First-principles data

Task: estimate the Stillinger-Weber (force field) result for HgSe$_{2}$Zn in P$\bar{4}$m2, #115.
Answer: enthalpy of mixing ΔH$_{mix}$ from the F$\bar{4}$3m end members ZnSe and HgSe 13.43 meV atom⁻¹

Task: estimate the HSE06 result for Hg$_{3}$Se$_{4}$Zn in P$\bar{4}$3m, #215 (remark: doubtful: it includes the strain energy of another functional's geometry).
Answer: enthalpy of mixing ΔH$_{mix}$ from the F$\bar{4}$3m end members ZnSe and HgSe 14.88 meV atom⁻¹